Calculated properties

AsHf4Te5 in C2/m by r2SCAN+rVV10 → colour parameter L* 73, a* 2, b* 13, C*_ab 13
Ba2Cl2NiO10Te4 in P-1 by r2SCAN+U shifted to the HSE06 gap → refractive index (589 nm, 46° from c) 1.89, n(589 nm) at 30° from the b axis 1.98, refractive index (589 nm, 45° from c) 2.06